* fluorinated (111) facet of bixbyite In$_2$O$_3$ carrying 3.4 F per square nanometre, reaction In* + 3 F* + NH3(g) → In vacancy + InF2(NH2)(g) + HF(g) at a top In atom (originally bonded to 3 O and 3 F), 1.78 nm² cell: RPBE//r2SCAN+rVV10 (remark: r2SCAN+rVV10 missed its lab check on which materials etch) total reaction energy per atom removed 4.22 eV
* (2×2)-O/Ru(0001), 0.25 ML in hcp hollow sites, band of the antisymmetric C-H stretch of CH3 bonded to Ru (2 modes per cell) at the reacting site after the step Pt(MeCp)Me3 → Pt(MeCp)Me2* + Me*, 1.0 nm² cell: GGA-PBEsol (remark: the product may have lower forms) mean bond distance of the stretching bonds 1.104 Å
* SiGe etching by aqueous HF$_2$⁻ plus NH$_4$⁺ (cluster Si(GeH$_3$)$_2$(OH)-GeH$_3$, Si-Ge bond broken), 3 further explicit waters, etchant at 1 mol/L, its parts already together, associative path: LC-ωPBE-D3(BJ)/SMD//B3LYP-D4 (remark: this method missed its lab check; no saddle was found, so a constrained structure stands in for it) Gibbs free energy of TS2 (Si–Ge bond cleavage) relative to the separated reactants at 25 °C 83.4 kJ mol⁻¹
* reaction Mo(N(CH3)2)4* → Mo(N(CH3)2)3* + N(CH3)2* on Mo/Si-terminated tetragonal MoSi2(110): optB88-vdW//rev-vdW-DF2 (remark: the same calculation in rev-vdW-DF2 missed its lab check) transition-state energy relative to the adsorbed reactant 1.01 eV, transition-state energy relative to the gas-phase reactant -3.07 eV
* OsAl in Pm$\bar{3}$m, No. 221, unsupported 0.85-nm-thick nanosheet with (110) faces, made, 4 atomic layers: r²SCAN (remark: not checked against measurements) excess energy with respect to bulk at 0 K 0.517 eV atom⁻¹, (E − E$_{bulk}$)/A at 0 K (A the nominal surface area) 2.61 J/m²
* α-cristobalite SiO$_2$(101) surface with 4.9 single silanol groups per nm², O atom (in Cl2HO3Si; bonded to H and O; accepting an H bond from O, donating an H bond to O) of the adsorbed product of the step O-SiHCl2* + O3 → O-SiCl2(OOOH)* (earlier: SiHCl3 binds at O-H and loses Cl as HCl), coverage 0.61 per nm²: r2SCAN on r2SCAN+rVV10 geometries (remark: the product may have lower forms) atoms-in-molecules (AIM) charge on O in the ground state -0.60 e
* Ga dangling bond with three N back-bonds plus an added Cl atom near the interface between Si$_3$N$_4$ and the polar faces of Al$_{0.25}$Ga$_{0.75}$N, 0.6 Å into the Al0.25Ga0.75N from interface 1, the metal face, (0001), of Al0.25Ga0.75N against Si3N4: HISS (remark: one site in one model; the site was built around H, so may be tight; a lower structure may be missing; the passivant also bonds to other atoms; not checked against measurements) binding energy of Cl relative to a free Cl atom (positive if bound), charge state 0 before and after binding 3.61 eV, energy released on binding a free Cl atom with the Fermi level in the middle of the Al$_{0.25}$Ga$_{0.75}$N band gap 2.54 eV
* amorphous indium gallium zinc oxide with an atomic ratio of In:Ga:Zn = 2:1:2, In atom (with a share of the trapped electrons; neighbours O at 2.16, 2.22 and 2.25 Å; H at 2.29 Å; nearest metal Zn at 2.95 Å; 1.82 Å from the defect) at an O vacancy holding one H (charge -1; as H on metal; the missing O was bonded to 3 In and 1 Zn; nearest metals In at 1.8 Å, In at 2.2 Å, Zn at 2.2 Å, In at 2.3 Å and Zn at 3.7 Å): HSE06 on r2SCAN geometries (remark: such values missed their lab check, which had only other elements; a learned potential made the glass; it may ionize in a larger cell; metals trap two of the electrons, and in HSE06 such forms are almost never as stable as charge +1) ¹¹⁵In NMR quadrupolar coupling parameter C_Q -259 MHz, η (EFG) 0.17
* wurtzite GaN in P63mc, As on N's site next to Li on Ga's site, charge -1, spin 1/2, about C3v symmetry, nucleus: Ga with 4 N at 1.89 to 1.97 Å, 3.57 Å from the atom with the most spin, mean of 6 alike: DD-PBE0 on HSE06 geometries (remark: the isotropic part lacks core polarization) isotropic hyperfine parameter a(⁶⁹Ga) -13.4 MHz, ⁶⁹Ga anisotropic hyperfine parameter b (A∥ = a + 2b) 0.24 MHz
* amorphous indium gallium zinc oxide with an atomic ratio of In:Ga:Zn = 10:1:1, In atom (bonded to 4 O and 1 H; to 5 O without the defect; 1.99 Å from the defect) at an O vacancy with one H 2.6 Å away (charge -1; as H on metal; the missing O was bonded to 3 In; the metals nearest to the vacant site are In at 1.9 Å, In at 2.2 Å, In at 2.3 Å, In at 2.9 Å and Zn at 3.2 Å): HSE06 on r2SCAN geometries (remark: such values missed their lab check, which had only other elements; a learned potential made the glass; it may ionize in a larger cell; metals trap two of the electrons, and in HSE06 such forms are almost never as stable as charge +1) ¹¹⁵In NMR quadrupolar coupling parameter C_Q 132 MHz
* β-Si3N4 in P63/m, Ge on Si's site next to P on Si's site, net spin 0 μB at charge +1 and 1 μB at charge 0: HISS (remark: one charge is never the lowest (negative U); such values missed their lab check) PL FWHM (0 K, hole capture, initial charge 0) 0.72 eV
* a free-standing (0001) film of 4 cation layers cut from hexagonal (P-3m1) La2O3, indexed on a 3.9 × 3.9 × 6.1 Å cell, 2×2 cell, with 3 × (O replaced by NH) on each face per 53 Å² cell: HSE06 on r2SCAN+rVV10 geometries (remark: not checked against measurements) surface energy σ (mean of both faces, relative to the crystal and free NH3 and H2O at 0 K) 2.21 J/m², energy relative to the bulk hexagonal (P-3m1) phase and free NH3 and H2O at 0 K 920.5 meV per cation, reaction energy relative to the bare film per O replaced by NH, with NH$_3$ consumed and H$_2$O released (negative if favorable) 1.649 eV